Computed values

Task: estimate the DFT-HSE06 result for the EuH$_{2}$ (001) surface (Pnma) (10.4 Å film).
Answer: net spin moment 2.33 μ_B/atom